{"formula": "Hf3Sn", "sg": "Fm-3m", "xc": "DFT-PBEsol", "min. optical phonon freq. at Γ (imag. as negative) [cm^-1]": 90.48}